Crystal  Space group  Case  measured  Functional  Remark  Electron-phonon resistivity at 300 K [uOhm cm]
LaLuS2  P4/mmm  -  -  r²SCAN  -  35.7
hcp Au  -  relaxed from hcp  Au (Fm-3m): resistivity 2.2 μΩ cm (bulk value)  r²SCAN  doubtful: two programs disagree under PBEsol  3.3
Mo3Al  Immm  -  Mo3Al (Pm-3n): resistivity 45.9 μΩ cm (293 K)  GGA-PBEsol  -  27.2
Ta2MoZn  P4/mmm  -  -  r²SCAN  -  17.5
W2Nb2CN3  Amm2  in the Ta2Nb2CN3 lattice  -  GGA-PBEsol  -  17.9
NiZnTe  F-43m  -  -  GGA-PBEsol  -  21.0
Ti3W3Au2  R32  -  -  r²SCAN  doubtful  166.7
TaIrCu4  F-43m  -  -  GGA-PBEsol  -  25.8
CdZr3N  Pmmm  -  -  r²SCAN  -  39.7
VMoAs2  P-3m1  -  -  r²SCAN  -  35.8
Ti3V  Cmcm  -  -  r²SCAN  doubtful  150.0
TiVNi  I4mm  on the lattice of TiNbNi  -  r²SCAN  -  70.3
VW7  P4/mmm  -  -  r²SCAN  -  5.0
Nb2WMoC4  Cm  -  -  GGA-PBEsol  -  40.2
HfZrCu2  P4mm  on the lattice of HfZrAg2  -  GGA-PBEsol  -  27.9
Ta4GeSi7  Pmm2  in the W4GeSi7 lattice  -  GGA-PBEsol  -  8.6